Zr₂NbSi₂ (zirconium niobium silicide) (P4/mbm), neutral hydrogen interstitial defect, 30-atom cell | HSE12s | DOS within ~0.4 eV of EF: 0.334 states/eV per atom
Cd₂HgS₂Se (Cmc2₁), (100) slab, 12.6 Å film | DFT-HSE06 | specific surface energy: 0.34 J/m²
Ti₃Ge (titanium germanide) (Cmcm), (100) slab, 9.0 Å film | r²SCAN+SOC (remark: doubtful: it includes the strain energy of another functional's geometry) | specific surface energy: 2.44 J/m²
HfNiRu5Zn (Amm2) | DFT-PBEsol | B0: 242 GPa
intermetallic Sr₂Ca₂Zn₃ (R3̄m) | DFT-PBEsol | V/N: 29.5 Å3/atom
Tl₃In₂I₅ (thallium indium iodide) (C2/m) | optB88-vdW | computed largest spacing between adjacent energy levels near the Fermi level: 1.607 eV | computed energy gap between occupied and unoccupied states: 1.607 eV
Ba2NiTe4O10Cl2 (P-1), neutral Te vacancy (3-fold site), 38-atom cell, from the pure elements | r²SCAN+rVV10 (remark: doubtful: it includes the strain energy of another functional's geometry) | formation energy E_f: 6.84 eV
Cr₅MnSi₂ (chromium manganese silicide) (P4̄m2), neutral vacancy on the manganese sublattice, 32-atom cell | DFT-r2SCAN | mean radial shift ⟨Δr⟩ of the defect's first neighbours (negative if inward): -0.021 Å | maximum host-atom displacement Δr_max: 0.084 Å
intermetallic Pt₆Pd₅Ga (Immm), (001) slab, 5.8 Å film | DFT-r2SCAN | specific surface energy: 1.86 J/m²
intermetallic Sc₂Ga₂Al (P4/mbm), neutral aluminum-on-scandium antisite defect, 30-atom cell | DFT-HSE06 | DOS within ~0.4 eV of EF: 0.370 states/eV per atom
Pb₈Se₅S (C2/m) | DFT-HSE06 | computed VBM–CBM gap: 0.00 eV
NaCu4Se2S2 (P3m1) | PET-OMat-S (machine-learned potential) (remark: doubtful: the cell and its end members may not have kept one structure) | alloy formation enthalpy from the P3̄m1 parent compounds NaCu₄S₄ and NaCu₄Se₄: 13.03 meV atom⁻¹